Simulation summary

Pb₄S₃O₅ (P1)
functional: DFT-PBEsol
volume: 17.5 A^3/atom